gas-phase reaction SiH3(NEt2) → SiH4 + EtN=CHMe
functional: transition-state theory on CCSD(T)//PBE0-D3(BJ)
remark: not checked against measurements
base-10 logarithm of the high-pressure limiting rate constant (in s⁻¹) at 200 °C: -20.7
base-10 logarithm of the high-pressure limiting rate constant (in s⁻¹) at 300 °C: -14.7
base-10 logarithm of the high-pressure limiting rate constant (in s⁻¹) at 400 °C: -10.5

EtSH adsorbed on W(110), with half a layer of O in threefold hollows (2×1), coverage 0.88 per nm², intact
functional: r²SCAN+rVV10
remark: at best metastable, as a reacted form is lower in r2SCAN+rVV10
adsorbate charge state from Bader charge analysis (net charge, electron gain negative): 0.02 e
adsorption-induced work function change: -1.13 eV

monoclinic HfO₂, oxygen self-interstitial, net spin 0 μB at charge 0 and 1 μB at charge -1
functional: HISS
remark: a lower electronic state was found; one charge is never the lowest (negative U); such values missed their lab check
vertical absorption energy for exciting an electron from the defect at charge -1 to the conduction band: 6.53 eV

amorphous In-Ga-Zn oxide (In:Ga:Zn = 1:2:1), O atom (neighbours Ga at 1.88 Å (which has 3 O), In at 2.10 Å (6 O), In at 2.24 Å (6 O); 3.44 Å from the defect) at an O vacancy (charge +1; the missing O was bonded to 1 In, 1 Ga and 1 Zn; nearest metals Ga at 1.9 Å, Zn at 2.0 Å, In at 2.9 Å, Ga at 3.1 Å and Ga at 3.2 Å)
functional: HSE06 on r²SCAN geometries
remark: a learned potential made the glass; this form is never the stable one in HSE06
l = 0 component of the spin population in the atom's PAW augmentation sphere: 0.007 electrons
atomic p spin population (PAW sphere): 0.067 electrons

HfF4(100), reaction Hf* + F* + Sn(acac)2(g) → Hf(acac)* + SnF(acac)(g) at a top Hf atom (originally bonded to 6 F), 1.52 nm² cell
functional: rev-vdW-DF2//r²SCAN+rVV10
remark: not checked against measurements
energy change on ligand uptake: -1.26 eV

α-quartz SiO2 (P3221), Ag on Si's site, with the pure elements as reservoirs
functional: rev-vdW-DF2 with HSE06 band edges
remark: not converged with the cell's size; not checked against measurements
E_form (EF at midgap): 10.94 eV
ground-state defect charge for EF − EV = Eg/2: -1 e

β-Ga₂O₃, arsenic on the oxygen site, threefold (two tetrahedral Ga neighbors) O site, charge +1, no free-carrier scattering, 1e20 defects/cm³, axes b < c < a
functional: r²SCAN + T-matrix and Boltzmann transport
remark: this method missed its lab check on dopants that give free carriers; the defect's scattering is probably a little low
κL along a at room temperature: 11.0 W m⁻¹ K⁻¹
b-axis lattice thermal conductivity κ_lat at room temperature: 16.8 W m⁻¹ K⁻¹
lattice contribution to the thermal conductivity normal to both the a and b axes at room temperature: 14.2 W m⁻¹ K⁻¹

5-atom gold cluster supported on bare β-Si₃N₄(0001), unreacted with the surface
functional: rev-vdW-DF2
remark: the same calculation in r2SCAN+rVV10 missed its lab check; the surface is metastable, as it has a lower form; the flat form isn't level
energy of the heaped or upright form less the flat-lying form: -0.08 eV

non-crystalline In–Ga–Zn oxide with [In]:[Ga]:[Zn] = 4:1:1, Ga atom (bonded to 4 O; 2.99 Å from the defect) at an O vacancy holding two H (charge 0; as two H on metals; the missing O was bonded to 2 In, 1 Ga and 1 Zn; nearest metals Ga at 2.0 Å, In at 2.4 Å, Zn at 2.4 Å, In at 2.5 Å and In at 3.2 Å)
functional: r²SCAN
remark: such values missed their lab check; a learned potential made the glass
gallium-71 quadrupolar coupling C_Q: 14.4 MHz
ηQ: 0.71

Mo adatom at a close-packed step on Mo(110) with Sb at alternate step-edge sites
functional: transition-state theory on PBEsol with r²SCAN+rVV10's prefactor
remark: the same calculation in r2SCAN+rVV10 missed its lab check on barriers; the adatom is metastable, as it's lower once it enters or rearranges the surface; the added element's arrangement is assumed
edge-diffusion jump rate per path along the base of the step at 25 °C: 0.21 s⁻¹
edge-diffusion jump rate per path along the base of the step at 100 °C: 85 s⁻¹
edge-diffusion jump rate per path along the base of the step at 250 °C: 78000 s⁻¹
edge-diffusion jump rate per path along the base of the step at 400 °C: 3.4e+06 s⁻¹

bare Ru(0001) surface, pinacolborane adsorbed, 1.01 nm² cell
functional: r²SCAN+rVV10
shortest distance from the molecule's H to the surface's Ru: 2.18 angstrom
Bader net charge of the adsorbate: -0.03 e

InGaZnO₄ (amorphous, low density, 5.24 g/cm³), In atom (bonded to 5 O at 2.05 to 2.20 Å) (the higher in coupling of 2 such), defect-free, quenched sample 1
functional: LAK on r²SCAN geometries
remark: such values missed their lab check, which had only other elements; a learned potential made the glass
¹¹⁵In nuclear quadrupole coupling constant (C_Q): 165 MHz

non-crystalline In–Ga–Zn oxide with [In]:[Ga]:[Zn] = 1:3:6, Ga atom (bonded to 4 O at 1.83 to 1.88 Å), defect-free, quenched sample 3
functional: r²SCAN
remark: such values missed their lab check; a learned potential made the glass
gallium-71 quadrupolar coupling C_Q: 9.1 MHz
ηQ: 0.79

CF2C(O)CC(CF3)O adsorbed on Al-terminated θ-CuAl2(001)
functional: optB88-vdW//rev-vdW-DF2
remark: the same calculation in rev-vdW-DF2 missed its lab check
E_form using H₂O, CH₄, HF and H₂ gases as references: 6.84 eV

alpha-Ge, pair made of a substitutional nitrogen atom and a substitutional sulfur atom, at the measured lattice, charge +1, atom: Ge with 1 N at 1.94 Å and 3 Ge at 2.45 to 2.52 Å, 1.9 Å from the defect
functional: r²SCAN
Ge Bader charge q (ground state): 0.51 e
Ge Bader charge variation ΔQ with respect to the perfect lattice: 0.51 e

pristine monoclinic ZrO₂(-111), surface O atom (bonded to 2 Zr, and to B of the adsorbate; level with the adsorbate-free surface's top heavy atom) beside reacted B2H6 (rearranged), coverage 0.75 per nm²
functional: PBEsol ΔSCF on r²SCAN+rVV10 geometries
remark: its lab check passed, but had no case like this; other products may be lower
O 1s XPS binding energy referred to the vacuum level of the surface before adsorption and calibrated to a single measured peak: 536.04 eV
ΔBE(O 1s) vs. the substrate peak: 0.70 eV

SiO₂ on Si(110), Si dangling bond (backed by three Si, a centre of the Pb family) near the interface, 0.9 Å into the Si from interface 1, total charge 0, reaction: Si• + NH3 → Si-NH2 + H
functional: HISS + transition-state theory with a kT/h prefactor
remark: one path at one site in one model; the released atom ends up bonded, not free; an end point may not be fully relaxed; more than one step, with one saddle converged; not checked against measurements
log10 of the backward rate constant in s⁻¹, including ZPE correction, at 125 °C: 4.9
log10 of the backward rate constant in s⁻¹, including ZPE correction, at 400 °C: 8.4

gaseous Si(NC4H8), name: (pyrrolidino)silicon
functional: binary-encounter-Bethe (BEB) theory on Hartree-Fock orbitals with an ωB97M-V threshold
remark: not checked against measurements
σ_ion (total, electron impact, 8 eV): 0.627 Å²
σ_ion (total, electron impact, 10 eV): 1.22 Å²
σ_ion (total, electron impact, 12 eV): 2.09 Å²
σ_ion (total, electron impact, 15 eV): 3.73 Å²
σ_ion (total, electron impact, 20 eV): 6.96 Å²
σ_ion (total, electron impact, 30 eV): 11.6 Å²

H-covered Si(001)-2×1, reaction SnCl2(g) + H* → SnHCl2* (insertion in a surface bond) at a surface Si atom, 2.36 nm² cell
functional: r²SCAN+rVV10
remark: not checked against measurements
E_act (adsorbed reactants → TS): 1.49 eV
transition-state energy relative to the separated reactants: 0.86 eV
Ea (reverse): 1.36 eV
overall energy barrier (largest rise from any state to a subsequent one): 1.49 eV

Na + Mg system (two neutral atoms in free space), lowest electronic state found, spin-unrestricted
functional: scalar-relativistic r²SCAN
spin-squared expectation value ⟨S²⟩ at 0.1 Å: 3.75
spin-squared expectation value ⟨S²⟩ at 0.125 Å: 0.76
spin-squared expectation value ⟨S²⟩ at 0.15 Å: 0.75
spin-squared expectation value ⟨S²⟩ at 0.2 Å: 0.75
spin-squared expectation value ⟨S²⟩ at 0.25 Å: 0.77
spin-squared expectation value ⟨S²⟩ at 0.3 Å: 0.77

the gas-phase dissociative electron attachment e⁻ + In(MeCp)Me → InMe⁻ + MeCp
functional: PBE0-D3(BJ)//ωB97X-D3(BJ)
remark: not checked against measurements
thermochemical reaction threshold ΔE(0 K): 0.90 eV

hexagonal GaN, pair made of aluminum on the gallium site and the hydrogen interstitial, charge +1, atom: Al with 4 N at 1.87 to 1.90 Å, part of the defect
functional: r²SCAN ΔSCF
remark: such values missed their lab check, which had only other elements
Al 2p BE shift referenced to the aluminum-on-gallium defect with charge 0: 0.39 eV
initial-state component of the Al 2p XPS chemical shift, referenced to aluminum substituting for gallium in the 0 charge state: 0.36 eV
Al 2p XPS shift due to final-state effects (referenced to aluminum substituting for gallium in the 0 charge state): 0.03 eV

the reaction CH3CH(C)NCHCNCCH2* + O* → CH3CH(C)NCHCNCCH* + OH* on Ni(111)
functional: RPBE//rev-vdW-DF2
remark: not checked against measurements
reaction energy for separately adsorbed reactants and products: 0.00 eV

the aqueous reaction HF + Si(OH)3(CH2SiH3) → SiH3(CH3) + SiF(OH)3, undissociated molecules at 1 mol/L in pure water, no explicit solvent
functional: PBE0-D3(BJ)/SMD//B3LYP-D4
remark: checked against only a few measurements; the continuum hydrates HF too weakly
change in Gibbs energy on reaction at 25 °C: -123.0 kJ mol⁻¹